| Compound | Space group | Functional | Result |
|---|---|---|---|
| Ag6AuIn | P-6m2 | r2SCAN meta-GGA | ε_2^inter(0.5 eV) 102; ε_2^inter(0.75 eV) 70; ε_2^inter(1 eV) 55; ε_2^inter(1.25 eV) 24; ε_2^inter(1.5 eV) 13; ε_2^inter(2 eV) 5.3 |
| trigonal Rb3Li2UBr9 | P-3m1, trigonal | r²SCAN+U | Li–Br nearest-neighbor distance 2.50 Å; U–Br nearest-neighbor distance 2.78 Å; Rb–Br nearest-neighbor distance 3.54 Å |